DFT-PBE predicts that a (10-10)-oriented surface of Pd$_3$PtTe$_4$ [P-3m1, No. 164] (3.6 Å thin film) (remark: doubtful: it includes the strain energy of another functional's geometry) has a surface energy σ of 0.30 J m-2.
DFT-PBEsol gives a (100)-oriented surface of Cd$_3$F$_2$Br$_4$ [I4/mmm, No. 139] (15.8 Å thin film) a surface energy σ of 0.11 J m-2.
DFT (LDA) predicts that a (11-20)-oriented surface of rhombohedral NaNbO$_3$ [R3c, No. 161] (5.4 Å thin film) has a surface energy σ of 0.97 J m-2.
MACE-MPA-0 (machine-learned potential) gives the (11-20) surface of CeTiS2 [R-3m] (7.5 Å film) a surface energy σ of 0.78 J m-2.